Calculated properties

According to ωB97M-V/SMD//B3LYP-D4 with no outer waters, [Co(C2F3O2)(H2O)5]+ in water (octahedral, quartet, ligand bound by 1 carboxyl O; ligand, in any protonation state: trifluoroacetate) has a Wiberg bond index between Co and the carboxyl O of the ligand of 0.18, a lowest Co–OH2 Wiberg bond index of 0.15 and a highest Wiberg bond index (WBI) between Co and a coordinated water molecule of 0.17.
At the ωB97M-V/SMD//B3LYP-D4 with no outer waters level, [Co(C3H6NO3)(H2O)4]+ in water (octahedral, quartet, ligand bound by 1 amine N and 1 carboxyl O, protonated at alcohol O; ligand, in any protonation state: L-serinate) shows a Wiberg bond index between Co and the carboxyl O of the ligand of 0.20, a WBI of the Co–N bond to the ligand's amino group of 0.21, a lowest Co–OH2 Wiberg bond index of 0.14 and a highest Wiberg bond index (WBI) between Co and a coordinated water molecule of 0.16.